Computed values

the aqueous cleavage of the Si-Ge bond of SiH2(GeH3)-GeH3 (a cluster model of SiGe) by HO2⁻ (keeping its O-O bond), 3 further explicit waters, etchant at 1 mol/L, associative path
functional: LC-ωPBE-D3(BJ)/SMD//B3LYP-D4
remark: this method missed its lab check; ωB97M-V's barriers for Ge and SiGe are far above those from measured etch rates
Gibbs energy barrier at 25 °C (largest rise from the reactants or any minimum reached first): 61.0 kJ/mol
log10 of the Eyring rate per bond in s⁻¹ (25 °C, 1 mol/L of etchant): 2.1

Ru/Cu(2 ML)/Co(0001) (single adatom, pseudomorphic film)
functional: RPBE
remark: the added element's arrangement is assumed
distance to the nearest Cu atom (at the easiest hop's saddle): 2.42 Å
height above the clean surface's outermost atom (at the easiest hop's saddle): 1.89 Å
Bader charge (at the easiest hop's saddle): 0.02 e
magnitude of its Hirshfeld spin moment (at the easiest hop's saddle): 2.17 μB

a-InGaZnO4 cooled at a rate of 3 × 10¹² K/s, In atom (with a share of the trapped electrons; neighbours O at 2.08, 2.26, 2.27 and 2.49 Å; nearest metal Ga at 2.61 Å; 1.78 Å from the defect) at an O vacancy (charge 0; the missing O was bonded to 1 In, 1 Ga and 1 Zn; nearest metals Ga at 1.5 Å, Zn at 1.8 Å, In at 1.8 Å, In at 3.4 Å and Zn at 3.4 Å)
functional: LAK on r²SCAN geometries
remark: such values missed their lab check, which had only other elements; a learned potential made the glass
quadrupole coupling C_Q of ¹¹⁵In: -418 MHz
field-gradient asymmetry η: 0.66

gaseous GaClBr2, name: dibromochlorogallium
functional: PBE0-D3(BJ)//ωB97X-D3(BJ)
vertical ionization energy: 10.68 eV